DFT results

formula  symmetry  case  theory  remark  result
Ag2La4MgZn  R-3m  -  PET-OMat-S (machine-learned potential)  -  stiffness matrix element C44 9.85 GPa; ν_H 0.372; longitudinal wave velocity of the polycrystalline aggregate 3.089 km/s; polycrystalline transverse sound velocity 1.393 km/s; Debye temperature Θ_D from the average sound velocity 153.0 K
6R-Se2Ta  -  at 3 GPa  OFR2  -  DOS within ~0.2 eV of E_F 0.588 states/eV per atom
HfSe8Ti2Zr  -  nanosheet, uniaxial strain of +0.5% in the sheet plane, transverse to the shortest primitive vector  MS2  -  electron affinity χ 5.33 eV
VRu3  Pm-3m  -  DFT (PBEsol)  -  bulk modulus K 308 GPa
F6NNaRb2  Fm-3m  -  hybrid DFT (HSE06)  -  m_e* 1.40 m_e
AsCr  I4_1md  constrained to the VAs lattice  DFT (PBEsol)  doubtful: two programs disagree under PBEsol  real part of the complex refractive index at 589 nm 3.187; extinction coefficient at 589 nm 2.261
NbPt6V  P4/mmm  -  DFT (PBEsol)  -  ρ 18.16 g/cm3; mean NN distance 2.767 Å; length of lattice vector a 3.921 Å; lattice parameter c 7.819 Å; average of the 12 shortest interatomic distances from the V site 2.768 Å
H4K2Ni  I4/mmm  +0.75% [001]/[100] shear strain  DFT (PBEsol)  -  total energy per atom referenced to zero strain 0.021 meV/atom; stress in shear 0.060 GPa